Simulation summary

HSE run on wurtzite-type Al0.83Sc0.17N with gadolinium substituted on 12.5% of the cation sites, zero pressure, one Al34Sc8Gd6N48 SQS, single-domain state (remark: not checked against measurements) finished: piezoelectric coefficient e33 = 2.17 C/m2, piezoelectric coefficient e31 = -0.70 C/m2, piezoelectric coefficient e15 = -0.31 C/m2, effective thin-film piezoelectric coefficient e31,f = -1.85 C/m2
r²SCAN run on amorphous In-Ga-O with In:Ga = 1:5, O atom (neighbours Ga at 1.83 Å (which has 4 O), Ga at 1.97 Å (5 O), In at 2.11 Å (4 O); 5.81 Å from the defect) at an O vacancy holding one H (charge 0; as H on metal; the missing O was bonded to 3 Ga; nearest metals Ga at 1.8 Å, Ga at 1.8 Å, Ga at 2.4 Å, Ga at 3.4 Å and Ga at 3.5 Å) (remark: not checked against measurements; a learned potential made the glass; this form is never the stable one in HSE06) finished: ¹⁷O isotropic hyperfine coupling constant = -52.1 MHz, ¹⁷O hyperfine tensor eigenvalue closest to zero = -38.3 MHz, principal value of A(¹⁷O) with the second-largest magnitude = -38.7 MHz, ¹⁷O hyperfine tensor eigenvalue of greatest magnitude = -79.2 MHz